| compound | space group | functional | remark | result |
|---|---|---|---|---|
| Cd3ZnHgSe3Te2 | Cm, no. 8 | HISS | - | hole effective mass mh* harmonically averaged over directions 0.402 m₀; enthalpy of mixing ΔH_mix from the Cm end members Cd3Zn2Se3Te2 and Cd3Hg2Se3Te2 -1.746 meV/atom |
| titanium platinum sulfide (TiPt2S6) | C2/m, no. 12 | rVV10 | - | hole effective mass mh* harmonically averaged over directions 1.060 m₀ |
| MoW2N6 | C222 | GGA-PBEsol | doubtful: two programs disagree under PBEsol | hole effective mass mh* harmonically averaged over directions 0.692 m₀ |
| Rb2Ca2H4ClF | I4/mmm, no. 139 | rVV10 | - | hole effective mass mh* harmonically averaged over directions 0.827 m₀; arithmetic mean of the Voigt and Reuss shear moduli 20.50 GPa; polycrystalline Young's modulus (Hill) 50.54 GPa; c11 61.46 GPa; c12 12.43 GPa |